DFT results

At the DFT-r2SCAN level, V_O near the GeO2/Ge(001) interface (1.5 Å deep in the a-GeO2 layer measured from interface 1, bonded to 2 Ge) (remark: one site in one model; shallow levels aren't counted) shows a stable charge across the gap of Ge of 0.00 e.